First-principles data

formula  symmetry  functional  mean distance from the Hg site to its 4 nearest neighbours [Å]
Hg5ZnSSe5  Pm, #6  DFT (PBE)  2.692